Relaxed structures from a DFT study of interstitial O near the interface of amorphous Al2O3 on amorphous In3GaZn2O8

They can include metastable forms and reference structures, such as a clean host or a free molecule. Learned potentials proposed many of the starting structures, and made any amorphous part.

A periodic cell (Al52Ga10In30O158Zn20), relaxed in r2SCAN:
270
Lattice="11 0 0 0 11 0 0 0 26.1985" pbc="T T T"
O 7.547 9.455 0.24
O 0.339 10.042 0.22
In 8.236 3.518 0.39
In 2.564 3.718 0.618
O 5.539 7.161 0.671
Zn 6.964 0.212 0.84
Zn 3.595 0.279 0.78
O 5.962 3.179 1.113
O 9.243 5.127 1.126
Ga 5.72 5.251 1.073
In 9.403 9.107 1.075
In 3.477 7.432 1.184
O 1.324 7.717 1.202
O 3.832 5.205 1.435
In 0.089 6.024 1.382
Zn 0.035 2.342 1.602
O 9.163 2.26 1.734
O 3.269 9.626 1.803
O 3.257 1.984 1.876
Zn 1.321 9.702 2.003
O 1.046 3.924 2.21
O 5.84 0.092 2.429
O 9.484 7.483 2.396
O 0.843 0.739 2.57
O 8.82 10.505 2.561
In 5.329 2.09 2.731
O 6.548 5.618 2.755
Zn 8.444 5.797 2.751
O 3.949 7.153 3.295
Ga 10.286 0.053 3.521
Ga 2.317 1.562 3.469
Zn 4 5.102 3.485
Zn 8.841 2.746 3.552
O 0.563 6.441 3.669
O 0.204 9.403 3.682
In 4.218 9.499 3.672
O 7.133 1.998 3.947
O 4.653 3.454 4.071
Ga 10.182 7.69 4.125
In 0.682 4.336 4.217
O 9.537 4.478 4.207
O 6.1 8.961 4.246
In 7.222 10.75 4.197
O 3.473 0.397 4.329
Zn 2.305 7.084 4.433
In 6.245 6.907 4.524
O 10.017 1.502 4.555
O 1.671 2.576 4.864
O 2.51 5.226 4.999
O 8.46 7.116 4.959
O 2.873 8.753 5.255
Zn 1.114 9.507 5.461
In 6.135 2.891 5.598
O 6.625 5.029 5.631
O 8.807 10.249 5.6
O 10.815 8.02 5.917
O 6.187 0.545 5.965
Zn 4.178 0.678 6.118
In 8.667 4.98 6.053
O 5.059 6.992 6.301
In 9.284 1.188 6.484
Zn 1.144 1.632 6.52
O 4.343 2.594 6.615
O 7.983 2.99 6.697
In 2.803 4.184 6.739
In 8.852 8.456 6.822
O 0.79 10.748 6.869
O 10.604 2.693 7.128
Zn 0.343 6.655 7.173
In 3.916 8.381 7.221
Zn 5.767 5.55 7.349
O 9.352 6.3 7.521
O 4.224 10.429 7.653
O 2.135 2.533 7.918
O 1.28 5.232 7.947
O 1.877 7.982 7.893
O 7.21 8.819 8.025
In 6.451 10.822 7.969
O 8.466 0.635 8.325
O 4.164 4.786 8.258
Ga 0.941 9.58 8.309
O 6.025 1.764 8.819
In 4.079 2.521 8.763
In 7.808 2.834 8.842
O 10.185 9.079 8.765
O 6.846 4.894 8.868
In 0.418 3.356 8.997
Zn 8.636 5.671 9.252
Zn 2.075 6.593 9.346
O 4.556 8.134 9.302
O 9.419 3.94 9.713
O 1.728 9.976 9.876
In 3.869 10.093 9.915
In 6.609 8.307 10.031
In 9.331 0.118 10.155
O 3.442 1.134 10.176
O 10.814 1.536 10.174
In 4.972 5.17 10.174
O 6.073 10.378 10.169
O 1.918 3.718 10.446
O 8.522 7.25 10.396
Ga 10.219 8.052 10.355
Zn 1.499 0.764 10.571
O 0.479 6.773 10.577
O 7.987 1.667 10.846
O 4.787 3.228 10.763
Zn 5.997 1.457 10.879
O 3.211 6.271 10.928
O 6.069 6.523 11.237
O 9.889 9.54 11.495
Ga 3.139 2.732 11.606
In 9.29 2.959 11.794
In 1.494 5.272 11.898
O 3.707 9.584 12.028
Zn 7.913 6.366 12.128
In 4.419 7.536 12.169
O 2.099 1.344 12.338
O 10.877 3.998 12.45
O 8.016 4.524 12.605
O 6.223 8.662 12.574
O 5.296 1.277 12.706
Zn 5.452 10.397 12.84
O 3 4.095 12.863
O 10.023 1.389 13.26
Ga 9.915 8.997 13.281
O 8.685 7.602 13.458
Ga 0.837 1.454 13.604
In 2.417 9.472 13.623
O 0.605 8.364 13.705
O 0.935 5.649 14.042
O 3.418 7.53 13.953
Ga 5.907 2.09 14.202
Al 10.959 4.221 14.174
O 5.726 3.933 14.258
Al 7.57 4.222 14.287
Zn 3.906 4.553 14.37
O 7.72 2.42 14.484
In 7.089 8.496 14.515
O 1.288 10.95 14.576
O 6.33 10.438 14.674
O 0.924 2.878 14.759
O 9.414 9.938 14.808
Al 0.748 7.094 14.939
O 9.455 4.499 15.072
In 9.162 1.08 15.196
O 7.297 5.723 15.354
O 3.056 9.387 15.693
O 10.209 7.262 15.849
Al 3.642 7.646 15.813
O 5.257 1.587 15.924
O 4.052 5.783 15.905
O 5.615 7.693 15.916
Al 8.968 5.992 15.981
O 1.927 6.904 16.207
Al 6.146 0.071 16.282
O 3.003 3.537 16.302
Al 9.755 8.969 16.29
Al 1.816 10.526 16.256
Al 5.776 5.865 16.382
Al 1.236 2.648 16.516
O 8.075 8.457 16.595
O 10.39 2.057 16.704
Al 2.372 5.207 16.685
O 7.833 0.394 16.781
O 2.068 1.141 16.873
Al 4.539 2.879 16.95
O 0.279 9.724 16.932
O 0.638 4.329 17.043
O 5.732 4.196 17.22
Al 9.776 3.593 17.377
O 5.492 9.86 17.39
Al 6.537 8.293 17.469
O 8.885 5.179 17.557
O 8.036 2.895 17.819
O 3.857 7.761 17.86
O 6.61 6.431 17.958
Al 7.257 4.463 18.114
O 2.589 10.261 18.217
Al 7.917 1.236 18.329
Al 4.086 9.411 18.344
O 4.208 2.043 18.449
O 2.537 5.322 18.443
Al 2.545 1.142 18.701
Al 0.825 9.628 18.665
O 1.427 2.584 18.793
Al 2.704 6.98 18.942
Al 1.093 4.388 19.069
O 6.47 0.628 19.166
O 10.193 3.507 19.179
O 1.318 8.013 19.165
O 6.817 8.578 19.235
O 10.14 9.107 19.274
O 9.318 0.897 19.366
Al 10.879 1.864 19.524
O 0.028 5.771 19.459
O 0.78 0.215 19.555
Al 7.195 6.845 19.683
O 7.476 4.766 19.869
Al 9.416 5.057 19.947
Al 10.65 7.458 19.914
Al 5.072 1.578 19.959
O 8.905 6.831 20.039
O 4.521 9.389 20.146
Al 6.37 10.027 20.28
Al 9.464 10.368 20.262
O 3.342 0.914 20.398
O 3.408 6.809 20.552
O 1.827 4.32 20.893
O 5.915 6.431 20.872
O 5.898 2.869 20.966
O 7.957 10.227 21.077
O 0.427 1.911 21.268
Al 6.123 4.675 21.313
Al 4.8 7.797 21.307
O 5.56 0.401 21.386
Al 0.94 0.198 21.453
Al 3.785 10.523 21.474
O 9.806 4.649 21.632
Al 2.92 5.514 21.636
O 0.13 7.451 21.633
O 2.076 9.839 21.557
O 10.4 10.409 21.739
O 6.139 8.814 21.986
Al 1.361 3.102 22.079
O 4.344 4.599 22.205
Al 6.486 1.714 22.291
Al 1.686 8.159 22.398
Al 0.081 5.763 22.523
O 3.597 8.249 22.615
O 8.151 2.283 22.7
Al 7.541 9.575 22.66
O 7.16 4.858 22.835
O 1.857 6.3 22.806
O 2.749 2.412 23.004
Al 8.796 4.085 22.98
O 0.61 4.037 23.324
O 3.973 10.914 23.291
O 0.996 0.42 23.436
Al 10.436 9.989 23.43
Al 4.126 3.411 23.504
O 8.963 8.892 23.477
O 7.023 0.074 23.59
O 5.572 2.394 23.686
O 9.793 5.888 23.776
Al 2.637 0.852 23.879
O 0.732 8.804 23.88
O 4.968 6.405 24.134
Al 6.529 5.757 24.248
Al 4.097 7.871 24.246
Al 8.487 1.442 24.258
Al 9.218 7.376 24.429
Al 5.392 10.768 24.354
O 9.81 0.297 24.577
O 9.314 3.361 24.616
O 5.339 9.072 24.837
O 7.521 7.116 24.858
Al 0.05 3.822 24.955
O 3.99 3.376 25.287
Al 0.519 0.576 25.354
O 2.787 8.014 25.399
O 2.337 0.568 25.554
Al 5.653 2.54 25.586
O 6.601 4.631 25.604
Al 1.004 8.393 25.646
O 7.437 1.758 25.666
O 5.158 0.733 25.83
O 0.449 2.302 25.85
O 10.247 7.734 25.819
O 0.991 4.938 25.949
Al 6.503 8.194 25.851

A periodic cell (Al104Ga20In60O317Zn40, charge +2), relaxed in HSE06:
541
Lattice="11 11 0 -11 11 0 0 0 26.1985" pbc="T T T"
O -3.392 9.374 0.203
O 7.517 9.547 0.236
O 0.336 10.011 0.188
O 0.311 21.124 0.237
In -2.789 14.528 0.32
In -2.702 3.478 0.433
In 2.598 3.74 0.625
O 5.56 7.244 0.621
O -5.451 7.147 0.658
Zn -7.438 11.248 0.727
Zn -3.941 11.157 0.724
Zn 3.591 11.333 0.734
In 2.582 14.707 0.693
Zn 6.828 11.262 0.832
Ga -5.245 5.25 0.981
O -5.003 14.111 1.004
Ga -5.286 16.355 0.963
In -1.626 20.28 1.048
O -1.772 5.136 1.121
In -1.556 9.02 1.077
In 3.441 18.419 1.063
O 1.309 18.773 1.12
In 3.501 7.508 1.165
O 1.34 7.695 1.172
O 5.975 14.215 1.198
O -1.887 16.13 1.24
In -0.165 17.264 1.204
O 3.874 16.219 1.349
O 3.863 5.237 1.409
In 0.133 5.977 1.417
Zn -0.01 13.193 1.527
O -1.882 13.229 1.643
Zn 0.141 2.368 1.662
O 3.269 9.695 1.739
O -1.738 2.269 1.786
O -7.724 9.6 1.765
O -7.719 12.944 1.817
O 3.368 12.988 1.865
Zn -9.668 9.718 1.998
Zn 1.332 9.742 1.968
O 1.095 3.984 2.261
O -5.046 10.981 2.309
O -1.567 18.621 2.281
O -1.453 7.417 2.427
O -2.11 10.443 2.542
O 5.864 11.18 2.515
O 1.271 14.394 2.45
O 0.824 11.676 2.62
In -5.548 12.947 2.57
O 8.854 10.559 2.65
O -10.073 11.773 2.672
O -4.673 16.53 2.75
O -4.5 5.651 2.789
Zn -2.515 5.709 2.81
Zn -2.706 16.811 2.826
In 5.259 13.181 2.865
O 4.113 7.42 3.209
O 3.785 18.141 3.168
Zn 4.435 16.3 3.309
Zn 4.286 4.85 3.37
Ga 2.217 12.732 3.378
O 0.454 17.327 3.427
Ga 10.375 11.087 3.536
Ga -8.485 12.592 3.524
Zn -2.153 13.641 3.464
Zn -2.111 2.713 3.6
In 4.282 9.648 3.566
Ga -0.712 10.967 3.62
O 0.725 6.492 3.677
In -6.865 9.322 3.652
O 0.269 9.367 3.68
O 0.2 20.376 3.662
O -3.837 12.867 3.934
In -3.782 10.588 4.038
O 7.075 13.136 3.954
O -6.448 14.049 3.983
Ga -0.889 18.637 4.019
Ga -0.681 7.68 4.119
O -1.429 4.474 4.181
O -4.957 8.875 4.229
In 7.311 10.743 4.213
O -1.566 15.349 4.17
In 0.524 15.305 4.186
Zn 2.187 17.929 4.237
In 0.803 4.45 4.308
Zn 2.551 7.051 4.346
O 6.1 9.065 4.317
O -7.452 11.254 4.316
O 3.534 11.56 4.257
O 4.46 14.692 4.264
In 6.069 6.994 4.45
O -0.958 12.463 4.637
O -2.657 17.879 4.596
O -1.105 1.39 4.68
In -4.498 6.899 4.664
O 2.965 5.2 4.767
O 1.738 2.546 4.906
O -2.409 7.111 4.989
O 1.695 13.623 4.963
O -8.199 8.566 5.209
O 2.969 8.779 5.251
Zn 1.204 9.475 5.435
O -2.164 10.145 5.426
Zn 1.045 20.352 5.432
In -4.934 13.803 5.503
O -4.612 15.925 5.506
O 1.909 16.42 5.495
O -4.126 4.978 5.697
O 8.814 10.063 5.732
In 6.335 13.872 5.722
O -0.265 18.8 5.819
O -0.136 8.069 5.933
In -2.551 16.033 5.887
O -4.585 11.49 6.003
Zn 4.344 11.551 6.024
O 6.419 11.574 6.032
In -2.046 4.876 6.131
Zn -6.7 11.516 6.074
O -5.926 6.833 6.19
In 3.099 14.861 6.162
In -2.2 12.105 6.26
O 0.755 4.861 6.396
O 5.186 7.071 6.36
Zn 1.138 1.552 6.534
In 2.794 4.027 6.491
In 9.199 11.963 6.611
Zn 1.122 12.576 6.551
O -6.654 13.418 6.607
O 4.522 13.421 6.618
O -3.126 13.991 6.673
O -0.423 14.99 6.673
O -2.874 2.947 6.821
In -2.047 8.396 6.781
Zn 0.804 17.477 6.838
O -10.044 10.598 6.861
O 0.916 10.717 6.871
In -2.131 19.366 6.981
Zn 0.498 6.592 7.097
In -7.118 8.207 7.075
In 3.904 8.382 7.172
O -0.523 13.684 7.213
Zn -5.174 5.447 7.318
Zn -5.325 16.456 7.281
O -0.429 2.224 7.397
O -2.221 17.327 7.427
O -6.654 10.216 7.542
O -1.515 6.264 7.592
O 4.314 10.408 7.626
O 0.158 15.81 7.687
O 2.097 13.718 7.776
O 2.088 2.611 7.915
O 1.806 7.886 7.892
O -3.766 8.686 7.853
O 1.861 18.78 7.851
In -4.529 10.708 7.988
O 4.011 4.739 8.133
O 7.171 8.837 8.105
In 6.452 10.815 8.06
O 4.143 15.697 8.085
Ga 0.888 9.543 8.27
O -2.56 11.635 8.259
Ga 0.927 20.437 8.261
O 8.401 11.581 8.525
In -6.991 13.446 8.715
In 3.992 13.563 8.712
O -0.79 19.909 8.71
O -0.86 9.153 8.803
In -3.295 13.782 8.812
O -4.145 4.882 8.898
O -5.043 12.641 8.919
O 5.966 12.764 8.927
In 7.78 13.804 8.917
O -4.339 15.752 8.886
O -6.532 7.929 9.146
In 0.343 2.939 9.166
In 0.387 14.206 9.201
Zn -2.515 16.563 9.179
Zn -2.294 5.575 9.263
O 4.352 8.137 9.281
O -1.685 14.824 9.74
O -1.571 3.814 9.801
Zn 2.276 7.573 9.837
In -4.397 8.048 9.759
O -9.14 9.568 9.841
O 1.813 9.726 9.849
In -6.968 9.958 9.84
Zn 2.206 18.484 9.836
In 3.954 10.155 9.927
O -0.057 12.261 9.879
In 6.52 8.215 9.971
O -7.578 11.898 9.98
In 4.778 16.251 10.04
In 4.758 5.189 10.072
O -4.831 10.074 10.079
In -1.723 11.108 10.117
O 3.349 12.128 10.074
O -0.03 1.135 10.206
O 6.061 10.275 10.268
Ga -0.895 18.989 10.344
O 1.727 3.807 10.443
O -2.48 7.188 10.383
Ga -0.86 8.1 10.379
In 9.216 11.156 10.388
O 1.885 14.815 10.425
O -2.542 18.144 10.377
O 0.517 6.968 10.645
Zn 1.526 11.534 10.612
Zn -9.343 11.41 10.652
O -6.457 14.224 10.703
O 4.644 14.309 10.725
O 0.494 17.875 10.661
Zn -5.095 12.57 10.913
O -3.037 12.616 10.851
Zn 5.91 12.642 10.94
O 7.934 12.732 10.988
O 3.167 6.342 11.053
O -4.993 6.518 11.129
O 5.954 6.511 11.131
O 3.195 17.353 11.058
O -1.155 9.581 11.518
O -1.211 20.47 11.503
Ga 3.03 13.807 11.597
Ga -8.076 13.909 11.615
In 1.347 5.386 11.879
In -1.91 13.998 11.893
In 1.427 16.335 11.891
In -1.875 3.053 12.011
O -7.252 9.499 12.011
O 3.7 9.555 12.042
Zn -3.189 17.407 12.14
Zn -3.178 6.495 12.178
In -6.498 7.459 12.319
In 4.441 7.488 12.303
O -8.9 12.402 12.281
O 2.012 12.39 12.267
O -0.203 14.974 12.368
O -0.199 4.022 12.508
O -3.151 15.547 12.597
O -3.069 4.648 12.705
O 6.209 8.562 12.678
O -5.634 12.188 12.696
O 5.28 12.259 12.717
O -4.779 8.52 12.78
Zn 5.493 10.359 12.8
O 2.886 4.232 12.866
Zn -5.494 10.306 12.868
O 2.915 15.132 12.872
O -0.977 1.39 13.271
Ga -1.082 9.038 13.316
O -1.01 12.405 13.263
Ga -1.106 19.947 13.303
O -2.293 7.647 13.502
O -2.349 18.581 13.494
Ga 0.846 1.459 13.589
In -8.551 9.404 13.636
Ga 0.801 12.464 13.598
In 2.452 9.48 13.687
O 0.599 19.372 13.725
O 0.61 8.431 13.759
O 0.846 5.719 14.029
O 3.399 7.561 14.029
O 0.829 16.674 13.973
O 3.383 18.483 14.005
Al -0.107 15.224 14.096
Al -0.034 4.244 14.235
Ga -5.104 13.029 14.211
Ga 5.896 13.06 14.22
O -5.349 14.866 14.268
O 5.669 14.902 14.312
Al -3.518 15.229 14.296
Al -3.522 4.246 14.352
Zn 3.837 4.485 14.419
O -3.298 13.425 14.433
O 7.723 13.439 14.409
Zn 3.828 15.483 14.425
O -9.636 10.951 14.513
In -3.862 8.519 14.636
In 7.087 8.512 14.585
O 1.351 11.008 14.581
O 0.95 2.882 14.747
O -4.634 10.466 14.708
O 6.33 10.464 14.671
O 0.889 13.917 14.717
O 9.411 9.942 14.803
O -1.579 9.973 14.854
O -1.616 15.528 14.947
Al 0.716 18.079 14.941
Al 0.728 7.136 14.973
O -1.526 4.47 15.19
In -1.877 12.103 15.207
In 9.153 12.091 15.202
O -3.708 5.715 15.42
O -3.762 16.718 15.356
O -7.953 9.359 15.698
O 3.048 9.415 15.747
O -0.829 18.258 15.84
O 4.039 5.797 15.931
O -0.809 7.291 15.888
Al -7.384 7.617 15.857
Al 3.623 7.66 15.876
O -5.742 12.58 15.938
O 5.251 12.589 15.938
O 4.035 16.774 15.947
Al -2.058 16.965 15.923
Al -2.028 6.002 16.031
O -5.389 7.681 15.96
O 5.606 7.705 15.961
O 1.909 6.909 16.227
Al -9.18 10.524 16.226
O 1.889 17.856 16.202
O 3.021 3.549 16.283
Al -1.241 8.999 16.337
Al 1.811 10.566 16.29
Al -4.849 11.075 16.321
Al 6.14 11.074 16.292
O 2.993 14.537 16.272
Al -1.254 19.969 16.287
Al -5.249 5.869 16.431
Al 5.753 5.882 16.421
Al 1.242 2.651 16.523
Al 1.181 13.665 16.467
O -2.929 8.486 16.643
O 8.057 8.507 16.607
O -0.605 2.07 16.678
Al 2.372 5.219 16.702
O -0.649 13.099 16.667
Al 2.352 16.189 16.725
O -3.169 11.424 16.806
O 7.822 11.434 16.762
O -8.927 12.136 16.838
O 2.011 12.188 16.91
Al -6.448 13.89 16.95
O 0.28 20.724 16.896
O 0.657 4.348 17.002
O 0.283 9.756 16.953
Al 4.531 13.888 16.959
O 0.63 15.308 17.073
O -5.264 15.206 17.239
O 5.724 15.197 17.247
Al -1.222 3.628 17.316
O -5.511 9.851 17.404
O 5.487 9.873 17.405
Al -4.476 8.282 17.504
Al 6.529 8.306 17.496
Al -1.234 14.584 17.456
O -2.123 16.16 17.496
O -2.103 5.215 17.613
O 8.046 13.925 17.779
O -7.175 7.753 17.862
O 3.834 7.786 17.872
O -2.972 13.904 17.873
O -4.393 6.426 17.984
O -4.377 17.438 17.979
Al -3.74 4.478 18.125
Al -3.734 15.488 18.125
O -8.417 10.26 18.188
O 2.574 10.309 18.231
Al -6.93 9.406 18.332
Al 4.066 9.441 18.347
Al 7.91 12.272 18.313
Al -3.088 12.246 18.361
O -6.799 13.043 18.433
O 2.534 5.333 18.453
O 4.188 13.069 18.457
O 2.518 16.31 18.473
Al 0.818 20.629 18.632
O 1.433 2.595 18.726
Al 0.825 9.654 18.691
Al -8.462 12.134 18.669
Al 2.533 12.184 18.73
O 1.406 13.593 18.894
Al 2.691 6.992 18.956
Al 2.68 17.974 18.952
O -0.785 3.527 19.132
Al 1.087 4.396 19.062
O 6.464 11.664 19.148
Al 1.081 15.385 19.122
O 1.301 19.014 19.138
O 1.321 8.04 19.184
O 6.814 8.586 19.248
O -4.541 11.623 19.167
O -0.827 14.513 19.239
O -0.863 20.117 19.249
O -4.202 8.56 19.255
O -0.867 9.11 19.259
O 9.325 11.914 19.318
O 0.039 5.79 19.445
O -1.689 11.912 19.395
Al -0.119 1.879 19.465
O -10.21 11.232 19.497
O 0.008 16.768 19.482
O 0.745 11.218 19.613
Al -0.128 12.874 19.605
Al -3.801 6.831 19.703
Al -3.795 17.861 19.703
O -3.52 4.771 19.875
Al -1.574 5.068 19.912
Al -0.35 7.467 19.914
Al -5.942 12.574 19.937
O -3.51 15.789 19.885
Al -0.349 18.469 19.914
O -2.09 6.838 20.044
Al 5.067 12.594 19.963
Al -1.585 16.069 20.031
O -6.49 9.395 20.127
O 4.513 9.411 20.139
O -2.09 17.844 20.073
Al 9.456 10.39 20.222
Al -4.637 10.024 20.278
Al 6.358 10.051 20.277
Al -1.523 10.369 20.26
O -7.656 11.904 20.37
O 3.345 11.931 20.401
O 3.424 6.815 20.549
O 3.399 17.805 20.547
O 1.834 4.324 20.879
O -5.095 6.423 20.873
O 5.925 6.45 20.89
O -5.109 13.892 20.93
O 1.788 15.356 20.948
O 7.955 10.275 21.044
O 5.894 13.882 20.967
O -3.039 10.203 21.062
O 0.45 1.929 21.201
Al -6.21 7.795 21.265
Al 4.809 7.822 21.303
O 0.4 12.917 21.343
Al -4.884 15.699 21.317
Al 6.122 15.671 21.314
Al -7.226 10.511 21.447
Al -10.052 11.219 21.384
O -5.435 11.415 21.384
O 5.56 11.423 21.377
O -8.933 9.855 21.535
Al 3.777 10.541 21.471
Al 0.92 11.196 21.508
O -1.171 4.649 21.598
Al 2.931 5.514 21.622
O 0.135 7.451 21.63
O 2.073 9.849 21.564
O 0.167 18.463 21.614
O 10.406 10.448 21.681
O -1.201 15.64 21.712
Al 2.917 16.532 21.663
O -0.614 10.379 21.752
O -4.882 8.812 21.95
O 6.147 8.857 21.96
Al 1.361 3.103 22.057
Al 1.336 14.129 22.13
O 4.35 4.599 22.206
Al -4.546 12.76 22.233
O 4.334 15.604 22.219
Al 6.491 12.738 22.3
Al 1.702 8.154 22.383
Al 1.681 19.187 22.391
Al 0.095 5.754 22.489
O -7.395 8.266 22.578
O 3.602 8.268 22.6
Al -3.451 9.492 22.614
Al 7.536 9.649 22.633
Al 0.109 16.797 22.567
O -2.868 13.215 22.734
O 8.153 13.332 22.701
O -3.828 4.869 22.816
O 1.863 6.294 22.785
O -3.843 15.835 22.839
O 1.882 17.346 22.837
Al -2.171 4.128 22.975
O -8.245 13.409 22.973
O 2.735 13.432 23.018
Al -2.244 14.997 22.99
O 0.618 4.026 23.314
O -7.042 10.896 23.253
O 3.966 10.952 23.281
O -2.054 8.784 23.433
O 8.971 9.01 23.446
Al -0.593 9.872 23.41
O 0.999 11.406 23.436
O -10.031 11.465 23.383
O 0.653 15.088 23.401
Al -0.547 21.093 23.384
Al -6.877 14.404 23.493
Al 4.113 14.42 23.523
O -3.965 10.953 23.6
O 7.016 11.14 23.562
O -1.212 5.831 23.747
O -5.438 13.364 23.658
O 5.563 13.415 23.695
Al -8.381 11.841 23.826
O -1.097 17.058 23.804
O 0.742 8.768 23.869
Al 2.628 11.874 23.877
O 0.718 19.879 23.861
O 5.011 6.466 24.094
Al -4.492 5.713 24.226
O -6.048 6.378 24.153
Al -6.909 7.849 24.198
Al 4.121 7.917 24.229
Al -2.645 12.169 24.186
Al -4.429 16.822 24.222
Al -5.631 10.7 24.301
Al 5.394 10.842 24.326
Al 8.504 12.528 24.265
Al -1.79 7.303 24.432
Al -1.759 18.505 24.377
O -1.222 11.185 24.523
O -1.664 3.356 24.624
O 9.816 11.366 24.565
O -1.704 14.556 24.645
O -5.652 9.02 24.805
O 5.346 9.142 24.802
O -3.456 18.216 24.791
O -3.482 7.039 24.86
Al 0.074 3.818 24.952
Al 0.029 14.815 24.999
Al 0.509 0.623 25.341
Al 0.493 11.527 25.285
O -7.002 14.347 25.27
O 3.974 14.39 25.31
O 2.774 19.044 25.332
O 2.812 8.029 25.383
O -8.682 11.532 25.491
O 2.309 11.601 25.544
Al -5.38 13.432 25.544
O -4.424 4.547 25.561
Al 1.018 8.363 25.635
O -3.556 12.701 25.597
Al 5.675 13.621 25.605
O -4.365 15.756 25.619
Al 0.996 19.491 25.614
O 7.444 12.805 25.683
O -0.743 7.695 25.79
Al -4.484 8.153 25.82
Al 6.521 8.269 25.796
O -5.855 11.661 25.773
O 5.174 11.783 25.823
O 0.346 13.232 25.792
O -0.779 18.844 25.815
O 0.479 2.321 25.878
O 1.009 4.921 25.961
O 0.883 15.826 26.188
